Computed values

tetragonal Y₂NbMnSi₂ (P4̄m2, tetragonal) was studied in r²SCAN with spin–orbit coupling, where its Y orbital magnetic moment (spin quantization axis along c) equals -0.005 Bohr magnetons, its Mn orbital magnetic moment (spin quantization axis along c) equals 0.015 Bohr magnetons, its Y orbital magnetic moment (spin quantization axis along a) equals -0.004 Bohr magnetons and its Mn orbital magnetic moment (spin quantization axis along a) equals 0.006 Bohr magnetons.
tetragonal FeRu₃Si₂ (P4/mmm, tetragonal) was studied in r²SCAN with spin–orbit coupling, where its Fe orbital magnetic moment (spin quantization axis along c) equals 0.057 Bohr magnetons and its Fe orbital magnetic moment (spin quantization axis along a) equals 0.056 Bohr magnetons.